Calculated properties

1. Sn3Pt2 (#11), +3% (010) biaxial strain: DFT (r2SCAN) longest distance from Pt to its first shell of neighbours 3.400 Å, strain normal to the (010) plane -4.236 %